[rev-vdW-DF2] ML PtS2 atop polar ML CuGaP2Se6, √3×√3 on 1×1, 30° twist, polar layer lattice-matched by strain, its polarization P directed toward PtS2, contact at its Cu-side surface (remark: not checked against measurements; the polarity is only the starting one, as the polar layer doesn't keep both): valence band maximum of PtS2 relative to that of the polar layer = -0.919 eV, vacuum-aligned VBM of PtS2 (vacuum taken below the polar layer) = -5.973 eV, energy of the PtS2 conduction band minimum minus that of the polar layer = 0.064 eV, conduction-band minimum (CBM) energy of PtS2, with the vacuum level below the polar layer set to zero = -4.337 eV
[HSE06] beta-Ga2O3 in C2/m, Sb on Ga's site, charge +1, spin 1/2, on the Ga site with 6 O at a mean 2.00 Å, about Cs symmetry (remark: this charge is never the stable one): combined contribution of all gallium atoms to the net spin magnetisation = 0.06 electrons, combined contribution of all oxygen atoms to the net spin magnetisation = 0.66 electrons, combined contribution of all antimony atoms to the net spin magnetisation = 0.28 electrons
[transition-state theory with Eckart tunneling on r²SCAN-D4//ωB97X-D3(BJ)] gas-phase protolysis NiCp2 + HBr → NiCpBr + CpH (remark: the same calculation in ωB97M-V missed its lab check on rates; part of the path wasn't followed, so the barrier may be higher): base-10 logarithm of the limiting high-pressure rate constant k_∞ in cm³ molecule⁻¹ s⁻¹ at 100 °C = -19.7, base-10 logarithm of the limiting high-pressure rate constant k_∞ in cm³ molecule⁻¹ s⁻¹ at 200 °C = -18.2, base-10 logarithm of the limiting high-pressure rate constant k_∞ in cm³ molecule⁻¹ s⁻¹ at 300 °C = -17.2, base-10 logarithm of the limiting high-pressure rate constant k_∞ in cm³ molecule⁻¹ s⁻¹ at 400 °C = -16.5
[optB88-vdW//rev-vdW-DF2] the reaction CH2CH(CH)O* → CHCH(CH)O* + H* on Ir(100) (remark: the same calculation in rev-vdW-DF2 missed its lab check): forward barrier E_a,fwd, referenced to the adsorbed reactant = 0.76 eV
[r²SCAN+rVV10] a single F adatom on Mg(0001): shortest distance to an Mg atom at the most stable adsorption site = 2.02 angstrom, adatom height at the lowest-energy site, relative to the outermost atom of the clean surface = 0.75 angstrom, magnitude of the adatom's Hirshfeld magnetic moment (spin only) at the lowest-energy site = 0.00 Bohr magnetons, hcp versus fcc hollow energy difference, hcp minus fcc = -0.064 eV
[r2SCAN] In-Ga-Zn oxide (amorphous, 1:4:1 metal atomic ratio), Zn atom (bonded to 4 O; 2.98 Å from the defect) at interstitial H (charge -1; as a hydroxyl; nearest metals Ga at 2.4 Å, Zn at 2.5 Å, Ga at 2.8 Å, In at 2.8 Å and Zn at 3.0 Å) (remark: such values missed their lab check; a learned potential made the glass; metals trap two of the electrons, and in HSE06 such forms are almost never as stable as charge +1): ⁶⁷Zn NMR quadrupolar coupling parameter C_Q = -29.8 MHz, asymmetry parameter η of the electric field gradient tensor = 0.76
[RPBE//rev-vdW-DF2] the reaction RhCp(CO)2* → Rh(CO)2* + (Cp)* on Rh(211) precovered with 1.7 (Cp) per nm², 1.78 nm² cell (remark: the layer rearranges into a higher form than its reference, and a lower one may exist; an adsorbate's ring lies on the surface, and has nearly left its metal; the search may have missed a lower arrangement of the layer): forward barrier E_a,fwd, referenced to the adsorbed reactant = 0.37 eV
[r²SCAN+rVV10 with HSE06 band edges] alpha-molybdenum ditelluride, Mo-site Ca: most positive stable charge = 0.00 e, lowest stable defect charge state = -2 e
[r²SCAN+rVV10] TMCS/Re(0001) adsorption system with a bare substrate surface, molecularly adsorbed at 0.95 per nm² (remark: at best metastable, as a reacted form is lower in r2SCAN+rVV10): surface deformation energy = 0.04 eV, adsorbate deformation energy = 0.05 eV, interaction energy between the deformed adsorbate and the deformed surface = -0.93 eV, nonlocal dispersion contribution to the adsorption energy = -0.50 eV
[ωB97X-D3(BJ)] post-reaction complex of the ligand exchange TiF4 + SiCl(CH3)3 → TiClF3 + SiF(CH3)3 in the gas phase, spin-zero state: S_rel (298 K, 1 bar, separated reactants as zero) = -137.6 J/(mol K), Hirshfeld fragment charge (first reactant) = -0.13 e
[r²SCAN+rVV10] a 4-atom Re cluster on bare rutile TiO2(110), lowest flat-lying form (remark: depends on the slab's thickness): minimum Re–Re distance within the cluster = 2.27 angstrom, d_min(O_surf) = 1.96 angstrom, Bader charge transfer from the cluster to the support (positive when the cluster loses electrons) = 1.73 e, total Hirshfeld spin moment of the cluster = 0.8 Bohr magnetons, cluster–support adhesion energy, E_adh (gas-phase cluster fixed in the adsorbed geometry as reference, positive for binding) = 8.44 eV
[r2SCAN] amorphous In-Zn-O with In:Zn = 1:2, O atom (bonded to 2 In and 2 Zn; to 2 In and 1 Zn without the defect; 2.75 Å from the defect) at interstitial H (charge -1; as a hydroxyl; nearest metals Zn at 2.4 Å, Zn at 2.4 Å, Zn at 2.4 Å, Zn at 2.4 Å and In at 2.5 Å) (remark: not checked against measurements; a learned potential made the glass; it may ionize in a larger cell; metals trap two of the electrons, and in HSE06 such forms are almost never as stable as charge +1; without the cell's charged background, about 0.2 eV higher per unit of positive charge; with the core hole its sign may differ): O 1s binding energy shift without final-state effects, relative to the O average in the defect-free film = -0.30 eV, defect-induced initial-state shift in the O 1s binding energy of the same atom = 0.17 eV
[PBEsol (partly with r²SCAN force constants) + T-matrix and Boltzmann transport] 4H-silicon carbide, C-site Ti, 4H, hexagonal C site, q=+1, 1 unpaired e⁻, Ti in a vacancy–interstitial-like position, free-carrier scattering neglected, orientation average (remark: the same calculation in r2SCAN missed its lab check on dopants that give free carriers; the defect's scattering is probably a little low; leaves out scattering by the defect's spin or reorientation; rough, as it's largely extrapolated to long waves; from a small supercell, whose images affect the defect strongly): lattice part of the thermal conductivity at room temperature with 1 × 10²¹ defects per cm³ = 57.7 W/m·K
[HSE06 on r²SCAN geometries] amorphous Ga-Zn oxide (Ga:Zn = 1:1), Zn atom (bonded to 4 O; 3.19 Å from the defect) at an O vacancy (charge +2; the missing O was bonded to 1 Ga and 2 Zn; nearest metals Ga at 2.3 Å, Zn at 2.4 Å, Zn at 2.9 Å, Ga at 2.9 Å and Ga at 3.1 Å) (remark: such values missed their lab check; a learned potential made the glass): ⁶⁷Zn NMR quadrupolar coupling parameter C_Q = 10.9 MHz
[LDA on PBEsol geometries] amorphous phase of Ru36Si54O10, liquid-quenched (remark: its elements have begun to separate, so it may depend on the cell's size; a learned potential made the glass): D(E_F) = 0.28 states/(eV atom)
[optB88-vdW//rev-vdW-DF2] reaction MoO2(acac)2* → MoO2(acac)* + acac* on Mo(110) precovered with 11.4 Si per nm², 1.75 nm² cell, acac: acetylacetonate (remark: the same calculation in rev-vdW-DF2 missed its lab check on clean surfaces' barriers; the barrier may be too high, as the path starts above the reactants' lowest state; DFT didn't follow the whole path): forward barrier E_a,fwd, referenced to the adsorbed reactant = 1.05 eV, apparent activation energy relative to the gas-phase reactant = -2.30 eV
[HSE06 (relaxed in HSE06)] amorphous indium gallium oxide (1:5 In:Ga) with one O replaced by N (remark: a learned potential made the glass; not checked against measurements, and a related check on crystals missed): σ of ε(+1/-1) over sites = 0.34 eV, σ of ε(+1/0) over sites = 0.43 eV, σ of ε(0/-1) over sites = 0.43 eV, standard deviation over sites of the (+1/-1) transition level above the valence band maximum = 0.31 eV, standard deviation over sites of the (+1/0) transition level above the valence band maximum = 0.40 eV, standard deviation over sites of the (0/-1) transition level above the valence band maximum = 0.42 eV
[r²SCAN ΔSCF on HSE06 geometries] amorphous ZrO2 film on amorphous Al2O3, O atom (bonded to 3 Zr at 1.96 to 2.27 Å; 1.7 Å from the defect's centre; 0.5 Å into the amorphous ZrO2 from the interface) at an O vacancy (charge +2; 0.9 Å into the amorphous Al2O3 from the interface) in a stack (remark: atoms' shifts narrowly missed their lab check; one small model of the interface; includes a wider rearrangement of the stack; atoms move off their sites): ΔE_B(O 1s) relative to the same atom in the defect-free system = 0.89 eV
[r2SCAN] molybdenum mononitride (MoN) in Pnma, vacancy-mediated migration of Ta, on the Mo site, paired with a V_Mo, axes b < c < a (remark: not checked against measurements; the perfect host can distort, which makes this less sure): solute–vacancy binding energy (positive = attractive) = 0.34 eV
[PBE0-D3(BJ)//ωB97X-D3(BJ)] homogeneous gas-phase silylation step SnCl2 + SiHCl3 → Sn(SiCl3)Cl + HCl (remark: not checked against measurements): H(products) − H(reactants) at 298 K = 116.6 kJ mol⁻¹
[r²SCAN molecular dynamics] Si(111) fully capped with H on top Si sites, 5.2 nm⁻² of which have been exchanged for F, one impact of a neutral 25 eV Ar atom, 0° incidence (along the normal), aimed 0.1 Å from the top Si atom, passing an H 1.5 Å above the top at 0.10 Å and an Si at the top at 0.10 Å, slab temperature 0 K, depths from the uppermost host atom, positive into the slab (remark: one trajectory, not a mean): E_kin of the projectile at 1.2 fs = 25.00 eV, E_kin of the projectile at 7.1 fs = 24.89 eV, E_kin of the projectile at 13 fs = 23.95 eV, E_kin of the projectile at 19 fs = 19.60 eV, E_kin of the projectile at 22.2 fs = 15.16 eV, E_kin of the projectile at 26.6 fs = 11.36 eV
[HSE06 on r²SCAN geometries] amorphous In-Ga-Zn oxide (In:Ga:Zn = 1:3:2), Ga atom (bonded to 5 O; 2.51 Å from the defect) at interstitial H (charge +1; as a hydroxyl; nearest metals Ga at 2.5 Å, Ga at 2.5 Å, Ga at 3.3 Å, Zn at 3.4 Å and Ga at 3.5 Å) (remark: such values missed their lab check; a learned potential made the glass; the sign means little, as η is near 1): C_Q(⁷¹Ga) = 7.8 MHz
[RPBE ΔSCF on r²SCAN+rVV10 geometries] pristine Cu(100), N atom (in C6H16NSi; bonded to 2 C and Si) of reacted SiH3(NiPr2) (split into C6H16NSi (on Cu) and H (on Cu)), θ = 0.99 nm⁻² (remark: not checked against measurements; other products may be lower): ΔBE(N 1s) vs. N bonded to 2 C and Si in SiH3(NiPr2)(g) (adsorbate-free surface work function added) = -1.25 eV
[r²SCAN molecular dynamics] single free-standing layer of hexagonal BN, one impact of a neutral 50 eV Ar atom, incident at 75° from the normal, on a line that passes 1.75 Å from N at the top and 1.78 Å from B at the top, slab at 0 K, depths below the host's highest atom, negative above it (remark: one trajectory, not a mean): E_k(slab) after 108.9 fs = 2.47 eV, E_k(slab) after 149.2 fs = 2.35 eV